Simulation summary

* Ge4STe3 in Cm, neutral Ge-on-S antisite, 32-atom cell, from the pure elements: rev-vdW-DF2 (remark: doubtful: it includes the strain energy of another functional's geometry) energy of formation 1.69 eV
* MnP-type CrP in Pnma, (001) surface, 5.9 Å film: PBEsol (remark: doubtful) mean nearest-neighbour (NN) spacing 2.267 Å, film thickness measured between the outermost atomic centers 4.988 Å, shortest interatomic distance 2.256 Å
* monoclinic NiPdSi2 in P21, No. 4, (001) slab, 13.9 Å film: PBEsol surface energy per unit area 0.84 J/m²
* TiGeSi in C2/c, (100) surface, 6.4 Å film: PBEsol density of states N(E) averaged over approximately E_F ± 0.2 eV 0.644 states/eV per atom
* rhombohedral N2Zr3 in R-3c, No. 167: r2SCAN density of states N(E) averaged over approximately E_F ± 0.2 eV 0.386 states/eV per atom
* body-centered cubic tantalum, (111) slab, 13.3 Å film: PBEsol density of states N(E) averaged over approximately E_F ± 0.2 eV 1.294 states/eV per atom
* ordered Ta0.5Nb0.5, (100) thin film, about 10 Å thick ({100} on the underlying cubic axes), with Ti for the outermost Nb: PBE+rVV10L density of states N(E) averaged over approximately E_F ± 0.2 eV 0.966 states/eV per atom
* orthorhombic Cs2Ni3Se4 in Fmmm, No. 69: PET-OMat-S (machine-learned potential) V/N 28.1 A^3/atom
* B1 lead sulfide, (001) slab, 8.9 Å film: HSE06 conduction band minimum below the vacuum level 3.26 eV [observed: PbS (Fm-3m): electron affinity 4.6 eV (300 K)]
* monoclinic Al5Cu3Rh2 in Cm, No. 8, (010) slab, 4.1 Å film: PBE surface energy per unit area 1.44 J/m²
* LiSc2Ga2 in P4/mbm, Y substituting for Sc, 1 in 12: PBE density of states N(E) averaged over approximately E_F ± 0.4 eV 0.749 states/eV per atom
* orthorhombic magnesium orthostannate (Mg2SnO4) in Pbam, No. 55, (100) slab, 10.4 Å film: r2SCAN conduction band minimum below the vacuum level 4.38 eV
* Au in Fm-3m: LDA (remark: doubtful) B_0 194 GPa [observed: bulk modulus 167 GPa (fcc, commercial purity)]
* tetragonal O6PbSrTiZr in I-4, No. 82: HSE06 calculated band gap E_g 3.78 eV
* orthorhombic calcium titanate in Pnma, No. 62, (001) slab, 5.3 Å film: PBE (remark: doubtful: it includes the strain energy of another functional's geometry) surface energy per unit area 0.85 J/m²
* hexagonal FeNi in P-6m2, No. 187, (11-20) slab, 6.3 Å film: PBE density of states N(E) averaged over approximately E_F ± 0.2 eV 1.048 states/eV per atom, spin polarisation in the vicinity of the Fermi level -71.11 %, maximum site-projected spin moment 2.993 Bohr magnetons
* WSe2, neutral W-on-Se antisite in a sheet, 36-atom cell: PBE total magnetic moment per cell 2 Bohr magnetons, maximum site-projected spin moment 0.911 Bohr magnetons
* β′-AlNi2Ti, (110) slab, 8.3 Å film: r2SCAN work function 4.29 eV
* TaVN2 in Imm2, (100) surface, 4.3 Å film: PBEsol work function 3.71 eV
* orthorhombic Mg2Se3Sn in Immm, No. 71: r2SCAN calculated max. energy gap near E_F 1.056 eV, calculated gap between the highest occupied and lowest unoccupied levels 1.056 eV
* InAlN2 in P3m1, neutral Al-on-In antisite, 36-atom cell: r2SCAN mean radial displacement of the defect's first coordination shell (positive outward) -0.203 Å, largest displacement magnitude among host-lattice atoms 0.230 Å
* monoclinic ordered W0.5Mo0.5Te2 in Pm, No. 6: LDA density of states N(E) averaged over approximately E_F ± 0.4 eV 0.334 states/eV per atom
* monoclinic CaO6Sc2Zr in P21/c, No. 14, (010) slab, 5.1 Å film: PET-OMat-S (machine-learned potential) surface energy per unit area 0.67 J/m²
* TiSi, (010) film, about 8 Å thick, with Hf for the outermost Ti: PBE work function 3.56 eV